Calculated properties

β-Nb2C (P-31m, #162) (-1% axial strain in the [11-20] direction) was studied in MS-B86bl, where its mean density of states in a window of roughly ±0.2 eV centred on EF equals 0.418 states/eV per atom.

Within TM, In3B2SbAs4 (Imm2) is found to have a mean density of states in a window of roughly ±0.2 eV centred on EF of 0.129 states/eV per atom.

Within r2SCAN, CoPd7 (Fm-3m, #225) is found to have a mean density of states in a window of roughly ±0.2 eV centred on EF of 0.955 states/eV per atom, a DOS spin polarization near EF of -45.89 %, an arithmetic mean of the Voigt and Reuss shear moduli of 66.06 GPa, a Young's modulus (Voigt–Reuss–Hill average) of 176.8 GPa, a single-crystal elastic constant C11 of 237.2 GPa and a single-crystal elastic constant C12 of 154.1 GPa.

ZrNi2As2 (I4/mmm, #139) was studied in HLE17, where its mean density of states in a window of roughly ±0.2 eV centred on EF equals 0.530 states/eV per atom.

Within MS0, Mn3CoAl4 (P4/mmm) is found to have a mean density of states in a window of roughly ±0.2 eV centred on EF of 0.405 states/eV per atom, a DOS spin polarization near EF of -31.62 % and a largest single-site spin moment (m_max) of 2.658 μ_B.

Co3Al4 (I4/mmm, #139) (ε_biax = -0.75% in the (001) plane) was studied in rVV10, where its mean density of states in a window of roughly ±0.2 eV centred on EF equals 0.527 states/eV per atom, its DOS spin polarization near EF equals -17.13 %, its largest single-site spin moment (m_max) equals 1.059 μ_B, its spin-orbit-induced magnetic anisotropy energy (positive for an easy axis) equals -0.084 meV atom⁻¹, its magnetocrystalline anisotropy energy density (positive for an easy axis) equals -1.067 MJ/m³ and its orbital moment of the most magnetic element equals 0.039 μ_B.

Within PBEsol, Zr2WCo3AlGe2 (Pm) is found to have a mean density of states in a window of roughly ±0.2 eV centred on EF of 0.657 states/eV per atom, a DOS spin polarization near EF of 0.63 % and a largest single-site spin moment (m_max) of 0.129 μ_B.

Within WC, BaHgIn (C2/m) is found to have a mean density of states in a window of roughly ±0.2 eV centred on EF of 0.568 states/eV per atom.

Within HSE06, Pd2AuIn (P4/mmm, #123) is found to have a mean density of states in a window of roughly ±0.2 eV centred on EF of 0.161 states/eV per atom and an average Fermi velocity of 7.545 10⁵ m/s.

TaCo (P4/nmm, #129) was studied in HSEsol, where its mean density of states in a window of roughly ±0.2 eV centred on EF equals 0.432 states/eV per atom, its DOS spin polarization near EF equals -32.88 % and its largest single-site spin moment (m_max) equals 1.821 μ_B.

Within r2SCAN, CuSbAs2 (I-42d, #122) (ε_biax = -3% in the (001) plane) is found to have a mean density of states in a window of roughly ±0.2 eV centred on EF of 0.117 states/eV per atom, an E_strain of 13.86 meV atom⁻¹ and an avg. in-plane stress (+ = tension) of -3.090 GPa.

Within PBEsol, TiFe2Ga (P4/mmm, #123) is found to have a mean density of states in a window of roughly ±0.2 eV centred on EF of 0.975 states/eV per atom, an average Fermi velocity of 2.166 10⁵ m/s, a DOS spin polarization near EF of -61.45 %, an arithmetic mean of the Voigt and Reuss shear moduli of 98.24 GPa, a Young's modulus (Voigt–Reuss–Hill average) of 253.8 GPa and a single-crystal elastic constant C11 of 338.9 GPa.